First-principles data

formula; space group; theory; result
Ti9Cr4Co; P63/mmc; r2SCAN; site-resolved magnetic moment (Co) 0.49 Bohr magnetons
Co2NiPt; Pmm2; r2SCAN; "site-resolved magnetic moment (Ni) 0.85 Bohr magnetons; site-resolved magnetic moment (Pt) 0.36 Bohr magnetons"
K2YUS4; P2/m; r²SCAN+rVV10; "site-resolved magnetic moment (Y) 0.04 Bohr magnetons; site-resolved magnetic moment (U) 2.50 Bohr magnetons"
CuAmCl6; C2/m; r²SCAN+rVV10; "site-resolved magnetic moment (Cu) -0.62 Bohr magnetons; site-resolved magnetic moment (Am) 5.19 Bohr magnetons"
FeNiPt6; P4/mmm; r2SCAN; "site-resolved magnetic moment (Fe) 3.53 Bohr magnetons; site-resolved magnetic moment (Ni) 0.91 Bohr magnetons"
YbCmTe3; Cmcm; r²SCAN+rVV10; "site-resolved magnetic moment (Yb) -0.49 Bohr magnetons; Cm local moment m_Cm 6.85 Bohr magnetons"
Fr2NaAmBr6; Fm-3m; r²SCAN+rVV10; site-resolved magnetic moment (Am) 5.83 Bohr magnetons
Sc2Mo; C2/m; r2SCAN; site-resolved magnetic moment (Mo) -0.04 Bohr magnetons